gamma′-V₂O₅ [Pnma, #62], metal: Li, start: crystal by r²SCAN+U => Li capacity of the first reduction step 147 mAh/g